Simulation summary

Formula & Symmetry & Method & Remark & Energy of mixing from LiH and NaH in the Fm-3m structure [meV/atom] \\
\hline
sodium lithium hydride (Na3LiH4) & Pm-3m & WC & doubtful: it includes the strain energy of another functional's geometry & 42.72 \\
NaLiH2 & P4/mmm & WC & doubtful: it includes the strain energy of another functional's geometry & 65.20 \\